| Formula | Space group | Method | Remark | ΔH_f [eV atom⁻¹] |
|---|---|---|---|---|
| Al₃Ga₂N₄As | R3m, no. 160 | SevenNet-l3i5 (machine-learned potential) | doubtful: it relaxed to a cell whose proportions differ from the given one's by over 8% | -0.81 |
| YHfPt4Si2 | P-6m2 | PET-OMat-S (machine-learned potential) | - | -1.03 |